According to r2SCAN with HSE06 band edges, a Si monovacancy in chalcopyrite BeSiAs2 (remark: further charges may be stable) has a transition level above valence band (+2/+1) of 0.04 eV, a transition level below conduction band (+2/+1) of 1.62 eV, a transition level above valence band (+1/0) of 0.47 eV, a transition level below conduction band (+1/0) of 1.19 eV, a transition level above valence band (0/-2) of 1.26 eV and a transition level below conduction band (0/-2) of 0.40 eV. According to DD-RSH-CAM, a Se monovacancy in orthorhombic CdBe2Se3 (Fdd2) (site 16b at 0.0 0.26 0.14) (remark: further charges may be stable) has a transition level above valence band (+2/0) of 1.78 eV, a transition level below conduction band (+2/0) of 2.07 eV, a transition level above valence band (0/-1) of 3.15 eV, a transition level below conduction band (0/-1) of 0.70 eV, a transition level above valence band (-1/-2) of 3.57 eV and a transition level below conduction band (-1/-2) of 0.28 eV. According to r2SCAN with HSE06 band edges, a Zn-on-Se antisite in cubic ordered Mg0.25Zn0.75Se (P-43m) (in the growth that favours it most) has a formation energy with Fermi level in mid gap of 2.50 eV. According to r2SCAN, a (100)-oriented tetragonal ordered Sn0.75Ge0.25 surface (P-4m2) (terminated by half a plane of SnGe, with 2 Sn beneath) has a work function of 4.6 eV. According to RPA+ on HSE06's orbitals, H hopping between interstitial positions in InGaZnO4 (ordered crystalline, singly positive) (remark: this method missed its lab check) has a migration barrier (along [0 1 0]) of 0.45 eV. According to r2SCAN, the (100) surface of V4SiC2 (Cmcm) (ending in V4SiC2 over V4SiC2) has a tensile surface stress averaged over directions of 2.0 N/m. At the r2SCAN+rVV10 with HSE06 band edges level, a N-for-Se substitution in zinc-blende CdSe (F-43m) (remark: further charges may be stable) shows a unpaired electrons (charge 0) of 1 and a unpaired electrons (charge -1) of 0.00. At the r2SCAN level, monoclinic TiV8 (C2/m) shows a magnetic moment of 0.0 μB per atom.